Computed values

Calculations on RbWF6 (R-3) (on the lattice of RbCrF6) with HSE06 (remark: doubtful: the cells may be in different spin or electronic states, so their differences needn't come from the stated change) yield a DOS near E$_{F}$ (about ±0.2 eV) of 0.641 states/eV per atom.

Calculations on As1 C1 Zr2 (P6$_{3}$/mmc) with HISS yield a DOS near E$_{F}$ (about ±0.2 eV) of 0.366 states/eV per atom.

With optB88-vdW, we obtain for Ga1 N1 Sr1 (P4/nmm) (-3% uniaxial strain parallel to [100]) a DOS near E$_{F}$ (about ±0.2 eV) of 0.168 states/eV per atom, an energy relative to the unstrained structure of 5.098 meV per atom and a tension-positive uniaxial stress of -2.970 GPa.

With optPBE-vdW, we obtain for ZrSnPtTe6 (Cm) a DOS near E$_{F}$ (about ±0.2 eV) of 0.292 states/eV per atom.